(100)-oriented I4 In2 Sr1 surface [C2/m], 12.2 Å thick; mBEEF; electron affinity: 3.28 eV
(11-20)-oriented S1 Se3 Zn4 surface [P3m1], 9.8 Å thick; DFT-PBEsol; electron affinity: 3.72 eV